DFT results

baddeleyite-type HfO2, Mg–H defect pair (Mg_{Hf}–H_{i}); PBE0; complex binding energy for Mg_{Hf}²⁻ + H_{i}⁺ ⇌ (Mg_{Hf}-H_{i})⁻ (> 0 is attractive): 1.08 eV; complex binding energy for Mg_{Hf}²⁻ + H_{i}⁻ ⇌ (Mg_{Hf}-H_{i})³⁻ (> 0 is attractive): -0.26 eV